r²SCAN run on Pt3SeS5, Sb substituting for Pt (next to 6 S) in a sheet, 1 in 9 finished: substitution energy E_sub = 1.07 eV
HSE run on B2PAs(110) slab (space group I-42d, tetragonal), 6.6 Å film finished: electron affinity χ = 4.73 eV
SevenNet-l3i5 (machine-learned potential) run on Ca2Ru2O7 (space group I41/amd), Se substituting for O (next to 4 Ca), 1 in 28 finished: substitution energy E_sub = 4.01 eV
PET-MAD-S 1.6 (machine-learned potential) run on Al4SbP3 (space group P-43m, cubic) finished: volume per atom = 22.6 Å^3/atom
r²SCAN run on Zr3Zn4In2 (space group C2/m), (110) surface, 7.9 Å film finished: electronic density of states near the Fermi level (within about 0.2 eV) = 0.797 states/eV per atom
r²SCAN run on Si2AsNO (space group P2_1, monoclinic) finished: harmonic mean of the directional hole effective masses = 1.221 m_e, median optical transition energy = 6.222 eV
optB88-vdW run on Ruddlesden–Popper Sr3Ti2O7, Au substituting for Ti, 1 in 8 (remark: doubtful: it includes the strain energy of another functional's geometry) finished: substitution energy E_sub = 11.70 eV
GGA-PBEsol run on CdSiAsP (space group I2_12_12_1, orthorhombic) (remark: doubtful) finished: static dielectric constant κ = 14.6
HSE run on CuGaSn2O6 (space group R3, rhombohedral), neutral Ga antisite on the Cu site, 40-atom cell, from the pure elements (remark: doubtful: it includes the strain energy of another functional's geometry) finished: formation energy E_f = -0.66 eV
HSE run on Co2ZnSn4 (space group R-3m, rhombohedral) (remark: doubtful: it includes the strain energy of another functional's geometry) finished: formation energy from the elements = 0.11 eV/atom
DFT-LDA run on La4InGa2 (space group R-3m, rhombohedral), Si substituting for In, 1 in 4 finished: electronic density of states near the Fermi level (within about 0.4 eV) = 0.964 states/eV per atom
GGA-PBEsol run on Pt3Sn2 (space group Pnma), (001) surface, 8.8 Å film finished: surface energy per unit area = 0.96 J/m^2
r²SCAN run on Al8C3N4 (space group R-3m, rhombohedral), B substituting for C (6-fold site), 11.1% B finished: unit-cell edge length a = 3.228 Å, cell parameter along the c axis = 55.15 Å, average distance from the dopant site to its 6 nearest neighbors = 2.106 Å, relative change in mean atomic volume = 0.566 %
AM05 run on Cu2ZnGeTe2Se2 (space group Fmm2, orthorhombic) finished: electronic density of states near the Fermi level (within about 0.4 eV) = 0.168 states/eV per atom
rSCAN run on Ag26Ge (space group Fm-3m, cubic) finished: electronic density of states near the Fermi level (within about 0.4 eV) = 0.264 states/eV per atom
mBEEF run on Ca4PdAg (space group P4/mcc, tetragonal) finished: electronic density of states near the Fermi level (within about 0.4 eV) = 0.685 states/eV per atom